First-principles data

formula; space group; functional; E_form [eV per atom]
NbTaHfSrO8; Cm; SevenNet-0+D3(BJ) (machine-learned potential); -3.01